Calculated properties

According to r²SCAN on r²SCAN+rVV10 geometries, a C atom (in CH3Ga; bonded to 3 H and Ga) of reacted GaMe3 (split into CH3Ga (on Pd) and 2 × CH3 (on Pd)) on pristine Pd(111) (adsorbed at a surface density of 0.95 × 10¹⁴ per cm²) (remark: other products may be lower) has a Bader charge on C in the ground state of -0.43 e, a QTAIM charge of C in the presence of the core hole, including the hole's charge of -1.20 e and a core-hole-induced increase in the adsorbate's Bader electron count (overestimates CT) of 0.80.
At the HSE06 level, a vacancy–fluorine defect pair (V_O–F_O) in zircon (ZrSiO₄) (most stable geometry for each charge state) (remark: not checked against measurements) shows a Fermi level above E_V at which the stable charge state changes between +3 and +1, for a hydrostatic volume change of -1.5% of 3.233 eV, a Fermi level above E_V at which the stable charge state changes between +3 and +1, for a hydrostatic volume change of +1.5% of 3.401 eV, a (+3/+1) charge transition level above the VBM at -2% biaxial strain in the (001) plane of 3.176 eV, a (+3/+1) charge transition level above the VBM at +2% biaxial strain in the (001) plane of 3.428 eV, a Fermi level above E_V at which the stable charge state changes between +3 and +1, for the lowest-energy defect orientation at -1% strain under uniaxial stress along [100] of 3.287 eV and a Fermi level above E_V at which the stable charge state changes between +3 and +1, for the lowest-energy defect orientation at +1% strain under uniaxial stress along [100] of 3.353 eV.
At the r²SCAN level, In on Zn's site next to a vacancy of O in wurtzite ZnO in P63mc (net spin 1 μB at charge +2 and 0 μB at charge +1) (remark: one charge is never the lowest (negative U); the pair isn't bound at some charges; one charge would lose its carrier to a band; from an extrapolated curve; such barriers missed their lab check, and real ones can be far lower) shows a Marcus barrier for conduction-band electron capture by the +2 charge state of 0.27 eV and a Marcus hole-capture barrier, q = +1 of 0.33 eV.
At the r²SCAN+rVV10//rev-vdW-DF2 level, crystalline BiRh(O₂CCF₃)₄ (molecular crystal, space group Pna2₁ (C₂ᵥ⁹, No. 33), Z = 4) (remark: the same calculation in rev-vdW-DF2 missed its lab check on differences between like compounds) shows an energy of sublimation in the static-lattice approximation of 178.5 kJ mol⁻¹ and a molar enthalpy of sublimation at T = 298 K, taken as the electronic sublimation energy minus 2RT of 173.5 kJ mol⁻¹.
According to optB86b-vdW on r²SCAN geometries, interstitial Ta in Ni2Si in Pnma (remark: not checked against measurements; the whole cell distorts, so it may depend on the cell's size; it pushes an atom of Ni off its site) has an E_sol(Ta) vs. bulk Ta of 3.57 eV.
At the r²SCAN on r²SCAN+rVV10 geometries level, a surface Ta atom (bonded to H and 3 N; level with the adsorbate-free surface's top heavy atom; one of 2 alike) beside reacted SiMe3(NMe2) (split into C4H12NSi (on Ta), CH2 (on Ta) and H (on Ta)) on bare θ-TaN(0001), ending in Ta (adsorbed at a surface density of 1.12 × 10¹⁴ per cm²) (remark: the surface is metastable, as it has a lower form; other products may be lower) shows a Bader charge on Ta in the ground state of 0.96 e, a QTAIM charge of Ta in the presence of the core hole, including the hole's charge of 0.29 e and a highest minus lowest initial-state Ta 4f7/2 core-level shift (CLS) among like atoms of 0.19 eV.
At the r²SCAN level, an O atom (neighbours Zn at 1.97 Å (which has 4 O), Zn at 2.00 Å (4 O), Zn at 2.03 Å (4 O), Zn at 2.15 Å (4 O); 2.53 Å from the defect) at an O vacancy (charge +2; the missing O was bonded to 4 Zn; nearest metals Zn at 2.2 Å, Zn at 2.4 Å, Zn at 2.5 Å, Zn at 2.8 Å and Zn at 3.5 Å) in amorphous In-Zn oxide (In:Zn = 1:3) (remark: such values missed their lab check; a learned potential made the glass) shows a ¹⁷O NMR quadrupolar coupling parameter C_Q of -2.09 MHz and an asymmetry parameter η of the electric field gradient tensor of 0.65.
At the r²SCAN level, an In atom (bonded to 6 O; 3.17 Å from the defect) at interstitial H (charge +1; as a hydroxyl; nearest metals Ga at 2.4 Å, In at 2.5 Å, Zn at 2.6 Å, Zn at 2.7 Å and In at 3.2 Å) in amorphous In-Ga-Zn-O (In:Ga:Zn = 2:1:3) (remark: such values missed their lab check, which had only other elements; a learned potential made the glass; includes a lasting rearrangement of the glass) shows a ¹¹⁵In C_Q of -202 MHz and an asymmetry parameter η of the electric field gradient tensor of 0.89.
At the PBEsol ΔSCF on r²SCAN+rVV10 geometries level, a C atom (in a molecule with no bond to the surface; bonded to 2 H, O and C; one of 4 alike) of intact adsorbed Si(OEt)4 on surface-hydroxylated (0001) α-Al₂O₃ (areal density of bridging OH = 15.3 nm⁻²) (adsorbed at a surface density of 0.73 × 10¹⁴ per cm²) (remark: its lab check passed, but had no case like this) shows a C 1s BE (vs. E_vac of the adsorbate-free surface, one-point calibration to experiment) of 291.10 eV.
According to RPBE on r²SCAN+rVV10 geometries, an orthorhombic (Pca2_1) Hf₀.₅Zr₀.₅O₂(001) ferroelectric capacitor with O-terminated RuO₂(100) electrodes at zero bias (8 cation planes thick, ordered alloy, rutile RuO2 strained to fit the film, abrupt single-domain model, polarization counted from cubic fluorite, with 1/2 O removed for each outermost cation at its top interface, polarized away from the top interface) (remark: the same calculation in HSE06 missed its lab check; sensitive to spin) has a conduction-band offset from the electrode Fermi level (P away from the interface) of 1.92 eV, an n-type SBH (polarization into the interface) of 1.58 eV, a hole barrier height for polarization directed away from the interface of 2.22 eV and a φ_Bp at the interface where P points from the film into the electrode of 2.56 eV.
According to G0W0 from r²SCAN + r²SCAN+rVV10 relaxation energies, Bi on In's site in In3AlAs4 in P-43m (an ordered alloy) (remark: spin-orbit coupling matters here, and is left out; not converged with the cell's size; not checked against measurements) has an ε(1+/0) − E_v of 0.72 eV.
According to HSE06, a nickel dopant on a lanthanum site (Ni_La) in hexagonal lanthanum(III) oxide in P3̄m1 (charge 0, spin 3/2, about C3v symmetry, nucleus: O with 1 Ni at 1.94 Å and 3 La at 2.35 Å, 1.94 Å from the atom with the most spin) has an isotropic ¹⁷O hyperfine constant A_iso of -17.4 MHz, a ¹⁷O dipolar hyperfine coupling T (A∥ = a_iso + 2T) of -8.30 MHz, a ¹⁷O quadrupolar coupling constant C_Q of -4.12 MHz, a η_Q of 0.00, a local spin population from Voronoi analysis of 0.162 electrons and an atomic s spin population ρ_s (PAW sphere) of 0.007 electrons.
According to PBEsol on HSE06 geometries, an O vacancy (charge 0; 0.6 Å into the amorphous In3GaZn2O8 from the interface; nearest its centre are Al at 1.6 Å, In at 1.8 Å and Ga at 2.4 Å) in a stack of amorphous Al2O3 on amorphous In3GaZn2O8 (remark: atoms' shifts narrowly missed their lab check; one small model of the interface) has a defect-induced initial-state ΔE_B(Al 2p) for one atom at a distance of 1.6 Å from the defect center of 0.66 eV, a defect-induced initial-state ΔE_B(In 3d) for one atom at a distance of 1.8 Å from the defect center of 0.06 eV, a defect-induced initial-state ΔE_B(Ga 2p) for one atom at a distance of 2.4 Å from the defect center of 0.29 eV, an initial-state O 1s BE shift due to the defect for the atom with the 3rd highest of 3 distinct values 2.6 Å from its center of 0.10 eV, an initial-state ΔBE(O 1s) due to the defect (single atom, 2nd highest ΔBE of 3 site types 2.6 Å from defect center) of 0.20 eV and a defect-induced O 1s core-level binding energy shift (initial-state approximation, single atom at 2.6 Å from the defect centre, highest-valued of 3 groups there) of 0.37 eV.
According to HSE06, an N vacancy with added 2 H near the interface of pseudomorphic Al0.25Ga0.75N on GaN(0001) (1.6 Å into the GaN from interface 1, the Ga face, (0001), of GaN against Al0.25Ga0.75N) (remark: one site in one model; one charge is only metastable; this method missed its lab check) has an energy of the +1/0 transition level relative to the valence-band edge of GaN of 3.37 eV and an energy of the +1/-1 transition level relative to the valence-band edge of GaN of 3.27 eV.
According to r²SCAN, potassium diffusing by the vacancy mechanism in ruthenium monoaluminide (RuAl) in Pm3̄m (substituting for Al, as a complex with a vacant Al site) (remark: this method missed its lab check; a structure wasn't relaxed in its final electronic state; a lower path may be missing; the vacancy wasn't relaxed in its final electronic state) has a Q at fixed vacancy concentration of 1.80 eV.
At the rev-vdW-DF2 level, the band of the skeletal bend at CH bonded to two C and Rh (the 2nd highest in wavenumber of 3 such; 2 modes per cell) at the reacting site before the step C5H5* + H* → CpH (earlier: CpH dissociates at a bond to H) on bare Rh(111) surface (cell area 1.0 nm²) (remark: not checked against measurements) shows an absolute IR intensity A per cell (E-field perpendicular to the surface) of 0.0 km/mol.
According to ωB97M-V/SMD//B3LYP-D4, Si–N bond scission by aqueous HF/H₃PO₄ in the SiN_x model cluster Si(NHSiH₃)(OH)₂-NHSiH₃ (microsolvated by 3 additional H2O, c(preassociated etchant) = 1 mol/L, associative path) (remark: this method missed its lab check; the change with temperature is unreliable; ωB97M-V's Si-N barriers are far below those from measured etch rates) has an overall free-energy barrier ΔG‡ (80 °C, largest climb from the reactants or any earlier minimum) of 51.0 kJ mol⁻¹, a log10(k_Eyring/s⁻¹) per bond at 80 °C with 1 mol/L pre-associated etchant of 5.3, an overall free-energy barrier ΔG‡ (160 °C, largest climb from the reactants or any earlier minimum) of 69.1 kJ mol⁻¹ and a log10(k_Eyring/s⁻¹) per bond at 160 °C with 1 mol/L pre-associated etchant of 4.6.
At the r²SCAN+rVV10 level, the reaction Si-OH + CH3OH → Si-OCH3 + H2O of one molecule with one Si-OH bond in SiO₂ glass with six Si atoms per OH group (represented by Si₃₆O₇₅H₆) (at one 1.61 Å bond selected for a low transition-state energy, attacked Si coordinated by 4 O, leaving O by 1 H and 1 Si, Si–O–H angle 120°) (remark: the glass is a bond-switching model) shows a ZPE correction to the energy of the unreacted molecule next to the bond (relative to the free gas and bare glass) of 0.09 eV, a ΔE_ZPE at the TS (vs. free gas + empty glass) of -0.01 eV and a change in zero-point energy on reaction, from the free gas and the empty glass to the reacted glass and the free by-product of -0.02 eV.
According to r²SCAN+rVV10, single Ca atom on freestanding 1H-phase WSe₂ monolayer with both Se atoms removed from each of two neighbouring columns (remark: this method missed its lab check) has a binding strength at the deepest site, measured from the isolated atom (positive if bound) of 3.92 eV, an E_f at the lowest-energy site (μ_Ca = bulk Ca) of -1.68 eV and an energy of the most strongly bound site measured from the adatom state on the pristine sheet of -2.95 eV.
According to r²SCAN ΔSCF, an In atom (with a share of the trapped electrons; neighbours O at 2.12, 2.15, 2.28 and 2.56 Å; nearest metal In at 2.97 Å; 4.5 Å from the defect) at interstitial H (charge -1; as a hydroxyl; nearest metals Zn at 2.5 Å, Zn at 2.6 Å, In at 2.7 Å, In at 2.8 Å and In at 2.9 Å) in amorphous In-Zn oxide (In:Zn = 2:1) (remark: not checked against measurements; a learned potential made the glass; metals trap two of the electrons, and in HSE06 such forms are almost never as stable as charge +1; includes a lasting rearrangement of the glass; without the cell's charged background, about 0.2 eV higher per unit of positive charge) has an In 3d chemical shift in binding energy, referenced to the average of all In sites in the defect-free film of 0.17 eV.
At the r²SCAN+rVV10 level, GaInSSe₂ monolayer (α-In₂Se₃ type, Se-Ga-S-In-Se bottom to top) (polar form: 4-fold metal down, uniform switching, fixed cell, starting 4-fold down and 6-fold up, s = path length over all atoms) (remark: not checked against measurements) shows a vacuum-to-vacuum electrostatic potential step (top minus bottom, s = 0.32 Å) of -1.54 V, a vacuum-to-vacuum electrostatic potential step (top minus bottom, s = 0.64 Å) of -1.46 V, a vacuum-to-vacuum electrostatic potential step (top minus bottom, s = 0.97 Å) of -1.34 V, a vacuum-to-vacuum electrostatic potential step (top minus bottom, s = 1.29 Å) of -1.17 V, a vacuum-to-vacuum electrostatic potential step (top minus bottom, s = 1.62 Å) of -0.93 V and a vacuum-to-vacuum electrostatic potential step (top minus bottom, s = 1.95 Å) of -0.62 V.
At the r²SCAN level, a zirconium–carbon defect pair (Zr_Si–C_Si) in alpha-quartz silicon dioxide in P3₂21 (most stable geometry for each charge state) (remark: not checked against measurements) shows an ε(1+/0) − E_v of 0.45 eV, a d(E_T − E_V)/dp, +1/0 level of -112 meV/GPa and a ∂(E_CBM − ε(+1/0))/∂P of 205 meV/GPa.
According to ωB97M-V/SMD//B3LYP-D4 with 12 explicit outer waters, the binding of neutral C₅H₈O₂ to [Zr(C₅H₇O₂)(OH)₃(H₂O)] in water yielding [Zr(C₅H₇O₂)₂(OH)₂] and 2 H₂O (ligand, in any protonation state: acetylacetonate) (remark: not checked against measurements, and ωB97M-V/SMD's mean absolute error on binding constants is 2.5 log units) has a logarithm of the equilibrium constant (log_10 K) at 25 °C of 3.4 and a standard-state reaction Gibbs free energy (25 °C) of -19.2 kJ mol⁻¹.
At the GGA-PBEsol level, randomly placed Ag atoms on Ti sites in TiSi2 in Fddd (2.9 per 100 lattice sites, or 9% of the Ti sites) shows a typical Ag–Ag NN distance of 4.57 Å, a typical d_NN(Ag→Ti) of 3.15 Å, a typical d_NN(Ag→Si) of 2.60 Å, a typical Ti–Ti NN distance of 3.17 Å, a typical d_NN(Ti→Si) of 2.53 Å and a typical Si–Si NN distance of 2.49 Å.
According to LDA, a parallel bilayer of MoSi₂N₄ sliding from AbBcBbA BcCaCcB to AbBcBbA CaAbAaC stacking (+2% in-plane biaxial strain, sites labeled bottom to top, uppercase for anions and lowercase for cations) (remark: not checked against measurements) has a 2D elastic tensor component C11 of one layer of 496.3 N/m and a 2D elastic tensor component C12 of one layer of 132.5 N/m.
At the r²SCAN+rVV10 level, a slab model of the orthorhombic Pca21 Hf₀.₅Zr₀.₅O₂ (010) surface (free-standing, 6 cation layers) (polar axis c, Hf and Zr in alternate planes, 2×1 cell, bare, doped with 2 La for Hf and 1 O vacancy per 53 Å² cell, dopants in the second cation layer) (remark: not checked against measurements; includes a move of the O vacancy to the surface) shows a mean La ECoN of 7.25, an average La–ligand distance in the first coordination shell of 2.455 Å, a mean La Bader charge of 2.16 e, a closest La···La contact distance of 3.83 Å, a nearest oxygen vacancy–lanthanum distance of 4.05 Å and an avg. bond-vector change (far from dopants) of 0.15 Å.
At the HSE06 level, a tungsten–lanthanum defect pair (W_Hf–La_Zr) in ordered Hf₀.₅Zr₀.₅O₂ in Pc (polar orthorhombic phase, Hf and Zr in alternate (001) planes, charge 0, spin 1/2, about C1 symmetry, nucleus: Zr with 7 O at 2.03 to 2.26 Å, 3.46 Å from the atom with the most spin) shows a local spin population from Voronoi analysis of 0.004 electrons, an atomic s spin population ρ_s (PAW sphere) of 0.002 electrons and a N_d↑ − N_d↓ in the atom's PAW sphere of 0.003 electrons.
At the ωB97M-V/SMD//B3LYP-D4 level, the aqueous cleavage of the Si-O bond of Si(OH)3-OGe(OH)3 (a cluster model of SiGe's oxide) by two HF (microsolvated by 3 additional H2O, c(preassociated etchant) = 1 mol/L, associative path) (remark: this method missed its lab check; the change with temperature is unreliable; a lower path may exist) shows an overall free-energy barrier ΔG‡ (80 °C, largest climb from the reactants or any earlier minimum) of 64.0 kJ mol⁻¹ and a log10(k_Eyring/s⁻¹) per bond at 80 °C with 1 mol/L pre-associated etchant of 3.4.
According to harmonic transition-state theory on r²SCAN+rVV10//rev-vdW-DF2, AlI₃* → AlI₂* + I* on Al/Ni-terminated NiAl(110) with 3.7 Cp/nm² preadsorbed (surface cell area 1.64 nm²) (remark: the same calculation in rev-vdW-DF2 missed its lab check on clean surfaces' barriers; an adsorbed state may be short-lived; it may split as it lands; the barrier may be too high, as the path starts above the reactants' lowest state; the saddle has no imaginary mode on a rigid slab; may be too fast, as any rise to the separated fragments isn't counted) has a log10(k_f/s⁻¹) at 200 °C of -5.0, a log10(k_f/s⁻¹) at 300 °C of -1.9 and a log10(k_f/s⁻¹) at 400 °C of 0.2.
At the r²SCAN+rVV10 level, a shorted capacitor of polar (Pca21) HfO2 (001) between W(110) electrodes (8 cation planes thick, bcc W strained to fit the film, abrupt single-domain model, polarization counted from cubic fluorite, with 1/2 O added and 1/2 H added for each outermost cation at its top interface, polarized away from the top interface, planes counted from the interface that the polarization points away from) (remark: not checked against measurements) shows a local density of states at the Fermi energy in cation plane 1 of 0.033 per eV per cation, a local density of states at the Fermi energy in cation plane 2 of 0.0020 per eV per cation, a local density of states at the Fermi energy in cation plane 3 of 0.00012 per eV per cation, a local density of states at the Fermi energy in cation plane 4 of 1.1e-05 per eV per cation, a local density of states at the Fermi energy in cation plane 5 of 5.3e-05 per eV per cation and a local density of states at the Fermi energy in cation plane 6 of 0.00063 per eV per cation.
According to RPBE//rev-vdW-DF2, the elementary step N₂H₄* → 2 NH₂* over Mo(110) in the presence of 2.3 coadsorbed acac ligands per nm² (1.75 nm² cell, acac: acetylacetonate) (remark: the layer has a lower arrangement that the search missed) has an energy barrier for the surface reaction from the adsorbed initial state of 0.43 eV.
At the r²SCAN ΔSCF on r²SCAN+rVV10 geometries level, a C atom (in C2H5N; bonded to 3 H and N) of the adsorbed product of the step NMe2* → MeN=CH2* + H* (earlier: NMe2 is adsorbed alone) on pristine Cu(111) (adsorbed at a surface density of 1.14 × 10¹⁴ per cm²) (remark: not checked against measurements; the product may have lower forms) shows a core-level C 1s binding-energy shift (relative to C bonded to 3 H and N in gaseous HNMe2, after adding the adsorbate-free surface's work function) of -0.57 eV, an initial-state part of the C 1s shift (relative to C bonded to 3 H and N in gaseous HNMe2, after adding the adsorbate-free surface's work function) of 1.84 eV and a final-state (screening) part of the C 1s shift (relative to C bonded to 3 H and N in gaseous HNMe2, after adding the adsorbate-free surface's work function) of -2.41 eV.